- Cu at the Σ5 (001) twist grain boundary in fcc Ir, replacing the least crowded iridium atom, one solute atom for every 0.74 nm²: r2SCAN meta-GGA (remark: this method missed its lab check) segregation energy relative to a substitutional site in bulk Ir (negative = favorable segregation) -0.25 eV